Simulation summary

According to r²SCAN, Pt_Si in cubic CoSi2 [Fm-3m, No. 225] (remark: not checked against measurements) has a Pt impurity formation energy, referenced to bulk Pt and bulk Si of 0.97 eV. At the r2SCAN+rVV10 on rescaled r2SCAN geometries level, N trapped at a vacancy of Al in cubic RuAl [Pm-3m, No. 221] (N coordinated by 1 Al and 4 Ru, one Ru displaced from its site onto the Al sublattice, vacancy formation energy included, N referenced to N2 gas and removed Al to elemental Al) (remark: not checked against measurements) shows a solution energy E_sol excluding zero-point energy of 3.78 eV and a ΔE_sol (with r2SCAN ZPE correction) of 3.82 eV. According to PBEsol on rescaled r2SCAN geometries, O trapped at a vacancy of Ta in cubic TaC [Fm-3m, No. 225] (O coordinated to 5 Ta, host C in off-lattice positions, vacancy formation energy included, O referenced to O2 gas and removed Ta to elemental Ta) (remark: not checked against measurements) has a solution energy E_sol excluding zero-point energy of 2.69 eV and a ΔE_sol (with r2SCAN ZPE correction) of 2.70 eV. According to rev-vdW-DF2 on r2SCAN+rVV10 geometries, one N2 molecule in a-SiC:H with 42 at.% H (modeled as Si40C44H60) (at the minimum-energy site of one simulation cell, centre 2.08 Å from the closest atom of the guest-free glass, closest contact N···H = 2.01 Å) (remark: not checked against measurements; the glass is a bond-switching model) has a dissolution energy (referenced to the free gas, negative if favorable) of 0.39 eV. According to PBEsol on r2SCAN geometries, Al_i in trigonal Ta2N [P-31m, No. 162] (remark: not checked against measurements; it pushes an atom of N off its site) has a heat of solution of Al from bulk aluminum of 6.27 eV. According to r2SCAN+rVV10, one Ne atom in a-SiCN:H (39 at.% H, Si36N22C28H54) (at the minimum-energy site of one simulation cell, centre 2.41 Å from the closest atom of the guest-free glass, closest contact Ne···H = 2.54 Å) (remark: not checked against measurements; the glass is a bond-switching model) has a dissolution energy (referenced to the free gas, negative if favorable) of -0.12 eV and a zero-point correction to the dissolution energy of 0.01 eV. According to PBEsol on r2SCAN geometries, an extra Tl atom in organosilicate glass (SiCOH) with CH2 as a quarter of its bridges (charge +1, Fermi level at mid-gap, mean over cells' lowest sites) (remark: not checked against measurements; the glass is a bond-switching model) has a formation energy with μ_Tl = E(bulk Tl) of 0.85 eV and an incorporation energy relative to an isolated Tl atom of -1.53 eV. According to RPBE on r2SCAN geometries, interstitial Al in MoN [Pnma] (remark: not checked against measurements; the perfect host can distort, which makes this less sure) has a heat of solution of Al from bulk aluminum of 6.15 eV.